Task: estimate the HSE result for the bismuth bromide BiBr3 (C2/m, No. 12) (+1% biaxial strain in the (001) plane).
Answer: calculated smallest direct gap 3.472 eV